First-principles data

## K4Na2Si6O15 (C2/c), Na monovacancy (VNa), in the growth that favours it most
r2SCAN with HSE06 band edges results
formation energy at the VBM for charge state 0: 2.74 eV
formation energy at the VBM for charge state -1: 3.98 eV